First-principles data

BeIn₂SiO₆ in #14 by r2SCAN meta-GGA -> density 5.56 g/cm³, decomposition energy (negative if stable) 65 meV atom⁻¹, atomisation energy per atom 5.41 eV/atom
ScPb in #141 by r2SCAN meta-GGA -> atomic volume 24.2 Å^3/atom
W₂Sb₄O₁₃ in #1 by r2SCAN+U -> magnetization M 0.00 μB/atom
LiBiMgO₄ in #91 by r2SCAN+rVV10 -> rigidity modulus 46 GPa, modulus of elasticity in tension 121 GPa
Pt₂Br₃F₅ in #4 by rev-vdW-DF2 -> formation enthalpy -0.95 eV/atom
Ba₂AlSe₃ in #12 by r2SCAN+rVV10 -> atomic volume 34.1 Å^3/atom
Fe₂Pd₅ in #15 by r2SCAN meta-GGA -> magnetization M 1.18 μB/atom
Ba2Si3O8 in P21/c, (102) surface by r2SCAN meta-GGA -> ionisation energy 3.91 eV
SrCaCuO₂I₂ in #104 by r2SCAN+U+rVV10 -> magnetization M 0.00 μB/atom
KIn2 in Imma by r2SCAN+rVV10 -> density 4.78 g/cm³, decomposition energy (negative if stable) -5 meV atom⁻¹, atomisation energy per atom 2.33 eV/atom, DOS at the Fermi level 0.62 per eV per atom
Cd10P2O4S9F4 in P-4 by r2SCAN+rVV10 -> density 4.52 g/cm³, decomposition energy (negative if stable) 41 meV atom⁻¹, atomisation energy per atom 3.57 eV/atom
V2Si4O13 in C2 by r2SCAN+U -> density 2.50 g/cm³, decomposition energy (negative if stable) 58 meV atom⁻¹
Li₄MgCdAs₂Te in #156, neutral missing Te atom (VTe), Te-rich by r2SCAN+rVV10 -> formation enthalpy 4.26 eV
CsInSb in #12 by HSE06 hybrid DFT -> calculated band gap 0.73 eV
Zr2GeSi3 in Amm2 by r2SCAN meta-GGA -> incompressibility 126 GPa
Ba₇Nb₂O₁₂ in #13 by r2SCAN meta-GGA -> magnetization M 0.00 μB/atom
Hg2TiTe4 in I-4 by r2SCAN+rVV10 -> density 6.83 g/cm³, decomposition energy (negative if stable) 143 meV atom⁻¹, atomisation energy per atom 2.65 eV/atom
BeGa2SiN4 in Pc by r2SCAN meta-GGA -> atomic volume 9.8 Å^3/atom
Li₂Ca₂Sn₂Te₅ in #164 by r2SCAN+rVV10 -> atomic volume 29.5 Å^3/atom
CaGeOSe2 in P212121 by r2SCAN+rVV10 -> atomic volume 22.5 Å^3/atom
Sr₃Ag₅ in #166 by r2SCAN+rVV10 -> atomic volume 28.5 Å^3/atom
Hf2ZrGe3 in Pnma by r2SCAN meta-GGA -> density 10.03 g/cm³, decomposition energy (negative if stable) 11 meV atom⁻¹, atomisation energy per atom 5.76 eV/atom, DOS at the Fermi level 0.15 per eV per atom
RhPd2As6 in P21/c, (100) surface by r2SCAN meta-GGA (remark: on the first side of (100), S next to Pd, H to As) -> ΔE‡_diss(H₂S*, r²SCAN) 0.34 eV, final-state energy for H₂S dissociation onto adjacent sites (r2SCAN) -0.34 eV, ETS(H₂S dissociation, r²SCAN) -0.17 eV
La₁₀C₂O₃N₅ in #12, (0 0 1)-oriented surface by r2SCAN+rVV10 -> electron work function 2.63 eV
Sr₂Ca₃V₃O₁₃ in #1 by HSE06 hybrid DFT -> calculated band gap 3.90 eV
Na10TaW2SbS16 in I-4 by r2SCAN meta-GGA -> magnetization M 0.00 μB/atom
TiNbB2 in Cmcm by r2SCAN meta-GGA -> incompressibility 215 GPa
La₄Be₆₁Si₆ in #150 by r2SCAN meta-GGA -> density 2.92 g/cm³, decomposition energy (negative if stable) 28 meV atom⁻¹, atomisation energy per atom 3.98 eV/atom, DOS at the Fermi level 0.12 per eV per atom
Li₆Ca₃MgP₂N₈ in #1 by a fit to the RPA's screening (on r2SCAN's bands) -> inverse screening length 1.34 Å⁻¹
Ag₂MgSiSe₄ in #121 by HSEsol -> magnetization M 0.00 μB/atom
YScSe₃ in #161 by r2SCAN meta-GGA -> atomic volume 26.4 Å^3/atom
CsSbSe2 in P21/c by r2SCAN meta-GGA -> incompressibility 16 GPa